The removal of one surface atom as SiF2(g) on Si(110), with one H on each top Si atom, after adsorbing 2.4 HF per nm² (1.25 nm² cell) was studied in HSE06//r2SCAN+rVV10 (remark: not checked against measurements; a rebuilt layer, which a real surface needn't reach; an upper bound), where its removal energy (at the easiest site found, with any ligands taken from the surface) equals 1.71 eV.